Calculated properties

HSE run on CaSnO3 (space group Pnma) finished: minimum vertical separation between the two lowest conduction bands near the CBM (HSE06, up to 5 eV) = 2.61 eV
HSE run on TaSb3O7 (space group #20) finished: minimum vertical separation between the two lowest conduction bands near the CBM (HSE06, up to 5 eV) = 0.40 eV
HSE run on orthorhombic SrPbO3 (space group Pnma) finished: minimum vertical separation between the two lowest conduction bands near the CBM (HSE06, up to 5 eV) = 2.46 eV
HSE run on Sn2Ge2O7 (space group #5) finished: minimum vertical separation between the two lowest conduction bands near the CBM (HSE06, up to 5 eV) = 2.08 eV
HSE run on In2Se2S (space group #109), carriers: electrons finished: minimum vertical separation between the two lowest conduction bands near the CBM (HSE06, up to 5 eV) = 0.92 eV
HSE run on Ba2InGaO5 (space group #74) finished: minimum vertical separation between the two lowest conduction bands near the CBM (HSE06, up to 5 eV) = 1.87 eV
HSE run on ordered Sc0.5Al0.5N (space group #33) finished: minimum vertical separation between the two lowest conduction bands near the CBM (HSE06, up to 5 eV) = 0.30 eV
HSE run on orthorhombic LaYO3 (space group #62) finished: minimum vertical separation between the two lowest conduction bands near the CBM (HSE06, up to 5 eV) = 0.05 eV
HSE run on TlY3O6 (space group #206), carriers: electrons finished: minimum vertical separation between the two lowest conduction bands near the CBM (HSE06, up to 5 eV) = 2.08 eV
HSE run on Cu2MgSnTe4 (space group #121), carriers: electrons finished: minimum vertical separation between the two lowest conduction bands near the CBM (HSE06, up to 5 eV) = 1.23 eV
HSE run on Ti4Sb2O11 (space group #15) finished: minimum vertical separation between the two lowest conduction bands near the CBM (HSE06, up to 5 eV) = 0.00 eV
HSE run on Hf3SnO8 (space group #3) finished: minimum vertical separation between the two lowest conduction bands near the CBM (HSE06, up to 5 eV) = 1.11 eV